r²SCAN gives the (110) APB in ruthenium aluminide (RuAl) in Pm-3m (R = 1/2[1-11], after in-plane translation from the ideal configuration, in-plane biaxial strain ε = −2%) (remark: this method missed its lab check) a fault energy per unit area of 554 mJ/m².
optB88-vdW//rev-vdW-DF2 predicts that the SiH3 adsorbate layer on the Si termination of HfSi(210) (axis convention b < c < a) (1.07 nm² surface supercell) (remark: not checked against measurements) has a mean energy of formation per adsorbate from SiH4(g) and H2(g) at 0.9 per nm² of -0.90 eV, a mean energy of formation per adsorbate from SiH4(g) and H2(g) at 1.9 per nm² of -0.89 eV, a mean energy of formation per adsorbate from SiH4(g) and H2(g) at 2.8 per nm² of -0.90 eV, a mean energy of formation per adsorbate from SiH4(g) and H2(g) at 3.7 per nm² of -0.92 eV, a mean energy of formation per adsorbate from SiH4(g) and H2(g) at 4.7 per nm² of -0.81 eV and a mean energy of formation per adsorbate from SiH4(g) and H2(g) at 5.6 per nm² of -0.75 eV.
transition-state theory on rev-vdW-DF2//r²SCAN+rVV10 gives bis(cyclopentadienyl)dimethylhafnium adsorbed on a full inhibitor layer of (dimethylamino)trimethylsilane (bound by SiMe3(NMe2) → SiC5H14N* + ½ H2; 2.0 per nm²), less one molecule per cell, on clean W(110) (1.48 nm² surface unit cell, gas-phase pressure of 10 Pa) (remark: not checked against measurements; with estimated vibrations) a log10(θ) at adsorption-desorption equilibrium for the intact molecule, 250 °C, reactions ignored of -0.1.
r²SCAN on HSE06 geometries gives Zn on the Si site in β-silicon nitride (charge -1, spin 1/2, about Cs symmetry, nucleus: Si with 4 N at 1.73 to 1.74 Å, 3.34 Å from the atom with the most spin, mean of 2 alike) (remark: the isotropic part lacks core polarization) an isotropic HFCC of ²⁹Si of 3.18 MHz and an anisotropic ²⁹Si hyperfine constant b (A∥ = a + 2b) of -0.59 MHz.
GGA-PBEsol predicts that Si at Ti's lattice site in an m-HfO2(010) stack between TiN(001) electrodes (electrode termination layer at interface 1, bonded to 5 N and 1 O atoms, sheet density 9.4×10¹³/cm²) (remark: one site in one model; not checked against measurements) has a formation energy with the Fermi level aligned to that of the electrode, using Si and hcp Ti as reference states of 3.34 eV.
PBEsol on r²SCAN geometries gives 1/3[-12-10](10-10) slip in indium arsenide (InAs) in P6_3mc (glide between the more closely spaced pair of atomic layers, 1.24 Å apart) (remark: not checked against measurements) a γ_us (normal relaxation only) of 1468 mJ/m².
RPBE//r²SCAN+rVV10 gives the reaction aniline → C6H6N* + H* (by C-H scission, on the surface's metal atoms) on Ru(0001), with a quarter layer of O in hcp hollows (2×2) (1.01 nm² cell) (remark: r2SCAN+rVV10 missed its lab check on barriers) an energy barrier with respect to the adsorbed state of 1.37 eV and a transition-state energy relative to the separated reactants of 1.07 eV.
PW6B95-D3(BJ)//ωB97X-D3(BJ) gives the gas-phase protolysis AlF3 + HCl → AlClF2 + HF (remark: the same calculation in ωB97M-V missed its lab check on activation energies; the saddle lies below the separated products) a singlet TS enthalpy relative to isolated reactants (T = 298 K) of -25.0 kJ mol⁻¹.
r²SCAN with half a core hole gives an O atom (neighbours Ga at 1.86 Å (which has 4 O), Ga at 1.88 Å (4 O), In at 2.43 Å (6 O)) in indium gallium oxide (amorphous, 3 In per 1 Ga) (defect-free, melt-quenched sample 2, broadened by 1 eV, energy scale aligned to the experimental peak of ZnO) (remark: such values missed their lab check; a learned potential made the glass) a X-ray absorption onset E_onset at the O K edge (0.25 Mb criterion) of 531.89 eV, a center of mass of the O K-edge XAS spectrum between 528 and 548 eV of 538.57 eV, an energy of the 1st of 2 peaks in the oxygen K-edge X-ray absorption spectrum of 534.7 eV and an energy position of oxygen K-edge XANES peak 2 of 2 of 538.8 eV.
HSE06-D3(BJ)//r²SCAN+rVV10 predicts that the reaction Zr* + Hdmae(g) → Zr(dmae)* + H* (on O) (dmae = 2-dimethylaminoethoxide) at a top Zr atom (originally bonded to 6 O) on bare monoclinic ZrO2(-111) (1.33 nm² cell) (remark: not checked against measurements) has a ΔE of ligand uptake of -2.58 eV.
r²SCAN+rVV10 gives OH/Co(0001), clean surface (molecularly adsorbed at 1.19 per nm²) an adsorption-induced deformation energy of the surface of 0.15 eV, a deformation energy of the adsorbate of 0.01 eV, an interaction energy between the deformed adsorbate and the deformed surface of -3.94 eV, a nonlocal correlation contribution to the adsorption energy (dispersion) of -0.14 eV, a change in zero-point vibrational energy on adsorption of 0.13 eV and a largest harmonic wavenumber of the adsorbed species of 3810 1/cm.
RPBE + dilute-defect thermodynamics predicts that palladium silicide (Pd2Si) in P-62m (off-stoichiometric, +0.2 at.% Pd) (remark: the same calculation in r2SCAN missed its lab check on diffusion in compounds; a lower path may exist; may depend on the cell's size; the crystal distorts easily, so it may depend on the cell) has a total effective activation energy along c for diffusion by vacancy pairs (divacancies) at 300 °C, formation plus migration of 1.95 eV.
r²SCAN+rVV10 predicts that the reaction Sc (adatom) + In (top layer) → Sc (top layer) + In (adatom) (an adatom's exchange into the top layer) on InN(10-10) clean surface (surface cell area 1.61 nm²) has a ZPVE correction to the activation barrier of -0.02 eV and a zero-point correction to ΔE_rxn of 0.01 eV.
HSE06 ΔSCF on r²SCAN+rVV10 geometries predicts that a surface Zn atom (bonded to 4 O, and to Cl of the adsorbate; 1.2 Å below the adsorbate-free surface's top heavy atom) beside reacted BCl3 (split into BCl (on O) and 2 × Cl (on Zn)) on ZnO(0001) (wurtzite, hydroxylated, 5.6 bridging OH/nm²) (surface coverage 0.92 nm⁻²) (remark: its lab check passed, but had no case like this; the slab has an unscreened polarization field; the slab's own field lowers the top's lines by roughly 0.2 eV against the substrate's; its calibration, in a metal, may not carry over; other products may be lower) has a Zn 2p3/2 core-electron binding energy (CEBE) from the adsorbate-free substrate's vacuum level on a scale anchored to one measured line of 1024.29 eV.
r²SCAN predicts that substitutional hydrogen on an oxygen site (H_O) in amorphous InGaZnO4 (H attached to In (1.87 Å) and a second In (2.09 Å), 2.65 Å from the closest O, charge state q = 0) (remark: a learned potential made the glass) has a net atomic charge of H from Bader analysis of -0.44 e.
ωB97X-D3(BJ) gives the reactant complex of the gas-phase ligand exchange Nb(CH3)3Cl2 + AlH3 → NbH(CH3)3Cl + AlH2Cl (singlet) a r_Al–Cl (bond formed during the reaction) of 3.39 Å and a MBO of the Al–Cl bond that forms in the reaction of 0.00.